SrIrGaO6 (strontium iridium gallium oxide) (space group No. 149), zinc at the gallium position, 1 of 6 replaced; HSE06; substitution energy E_sub 3.24 eV
Li8N2Te (space group No. 109), arsenic at the tellurium position, 1 of 4 replaced; PBEsol; substitution energy E_sub 1.74 eV
Cd2GeAs4 (space group Pnma), Li substituting for Cd, 1 in 8; r2SCAN+D3(BJ); substitution energy E_sub -0.53 eV
hexagonal GeSb4Te7 (space group P-3m1), Co substituting for Ge, 1 in 4; r²SCAN (remark: doubtful: it includes the strain energy of another functional's geometry); substitution energy E_sub 0.67 eV